Computed values

When interstitial K in amorphous Hf41Si11N48 (relaxed from the largest voids, mean over sites) is calculated with r²SCAN (remark: a learned potential made the glass), the Bader charge of K (at the easiest hop's saddle) is 0.69 e, the Bader volume of K (at the easiest hop's saddle) is 16.4 Å³, the magnetic moment of K (at the easiest hop's saddle) is 0 μB and the distance from K to its nearest atom (at the easiest hop's saddle) is 2.55 Å.
When an extra K atom in amorphous HfO2 (charge +1, mean over cells' lowest sites) is calculated with r²SCAN (remark: a learned potential made the glass), the Bader charge of K is 0.82 e and the net spin moment is 0.0 μB.
When an extra K atom in amorphous Ti38B25N37 (relaxed from the largest voids, mean over sites) is calculated with r²SCAN (remark: a learned potential made the glass), the Bader charge of K (at rest) is 0.70 e, the Bader volume of K (at rest) is 14.5 Å³, the magnetic moment of K (at rest) is 0 μB and the distance from K to its nearest atom (at rest) is 2.43 Å.
When vacancy-mediated migration of K in hexagonal tantalum diboride (P6/mmm) (on Ta's site, paired with a vacancy of Ta) is calculated with r²SCAN, the Bader charge of K (at the transition state) is 0.49 e, the magnetic moment of K (at the transition state) is 0 μB, the relaxation volume (at the transition state) is 11.2 Å³, the shortest K-B distance (at the transition state) is 2.47 Å and the shortest K-Ta distance (at the transition state) is 3.06 Å.
We ran r²SCAN on vacancy-mediated migration of K in cubic titanium carbide (Fm-3m) (on Ti's site, paired with a vacancy of Ti) and found that its Bader charge of K (at the transition state) is 0.60 e, its magnetic moment of K (at the transition state) is 0 μB, its relaxation volume (at the transition state) is 17.5 Å³, its shortest K-C distance (at the transition state) is 2.46 Å and its shortest K-Ti distance (at the transition state) is 2.72 Å.
We ran r²SCAN on K on Nb's site in NbC (Fm-3m) and found that its Bader charge of K is 0.57 e, its magnetic moment of K is 0 μB, its relaxation volume is 7.8 Å³ and its shortest K-C distance is 2.40 Å.
When K on Hf's site in HfN (Fm-3m) is calculated with r²SCAN, the Bader charge of K is 0.59 e, the magnetic moment of K is 0 μB, the relaxation volume is 6.7 Å³ and the shortest K-N distance is 2.42 Å.